Computed values

With MACE-MPA-0 (machine-learned potential), we obtain for HfMn2Cu2Zn (Imm2) (remark: doubtful: the cell and its end members may not have kept one structure) an energy of mixing from HfCu4Zn and HfMn4Zn in the F-43m structure of 95.56 meV/atom.